formula & space group & theory & remark & result \\
\hline
Rb₆O₂ClI & P4/mmm, No. 123 & MACE-MPA-0 (machine-learned potential) & without LO-TO splitting & highest Γ-point phonon frequency 282 cm-1 \\
Pd₃Ag₃Sn₂ & Pmm2, No. 25 & DFT (r2SCAN) & - & lattice parameter a 4.701 Å; lattice constant b 5.862 Å; c-axis length 5.011 Å; mass per unit volume 10.58 g/cm^3; mean NN distance 2.826 Å; smallest first-neighbour distance of silver 2.805 Å \\